Formula & Space group & Case & observed & Method & Result \\
\hline
ordered Zr₀.₅Ti₀.₅Se₂ & - & sheet & - & GGA-PBEsol & a 3.609 Å; average nearest-neighbour interatomic distance 2.574 Å; thickness between the outermost atoms 3.184 Å; mean nearest-neighbour (NN) distance of titanium for a coordination number of 6 2.558 Å; mean nearest-neighbour (NN) distance of zirconium for a coordination number of 6 2.654 Å \\
Al₄Cu₂CoPt & #25 & - & - & GGA-PBE & a 3.219 Å; b lattice parameter 4.066 Å; length of lattice vector c 8.132 Å; volumetric mass density 7.629 g/cm³; average nearest-neighbour interatomic distance 2.550 Å; mean nearest-neighbour (NN) distance of cobalt for a coordination number of 14 2.739 Å \\
GeFe₂O₄ & #141 & In incorporated on the Ge sublattice, 1 out of 4 & - & GGA-PBEsol & a 5.955 Å; length of lattice vector c 8.440 Å; mean dopant–neighbour distance over the 4 closest atoms 2.043 Å; relative variation of the volume per atom 3.104 % \\
TiZrAs₂Br₂ & #10 & - & - & PBE+D3(BJ) & a 6.118 Å; b lattice parameter 3.522 Å; length of lattice vector c 6.325 Å; volumetric mass density 5.470 g/cm³; average nearest-neighbour interatomic distance 2.591 Å; β (conventional cell) 91.69 degrees \\
ilmenite-type LiAsO₃ & #148 & - & a = 4.808, c = 14.21 Å (trigonal) & LDA & a 4.805 Å; length of lattice vector c 13.88 Å \\
ordered Si₀.₅Ge₀.₅ & #156 & As incorporated on the Ge sublattice (site 5 of 6), 1 out of 18 & - & GGA-PBEsol & a 3.935 Å; length of lattice vector c 19.21 Å; mean dopant–neighbour distance over the 4 closest atoms 2.457 Å; relative variation of the volume per atom 0.099 % \\
ScAsSe₂Te & #160 & - & - & PBE+D3(BJ) & a 3.873 Å; length of lattice vector c 27.73 Å; volumetric mass density 5.605 g/cm³; average nearest-neighbour interatomic distance 2.713 Å; average interlayer spacing 9.244 Å \\
BiSb₃O₄Br₄ & - & Si incorporated on the Sb sublattice (site 2 of 2) in a sheet, 1 out of 6 & - & r²SCAN & a 5.447 Å; thickness between the outermost atoms 5.753 Å; mean dopant–neighbour distance over the 4 closest atoms 1.709 Å; relative change in area per atom 1.203 % \\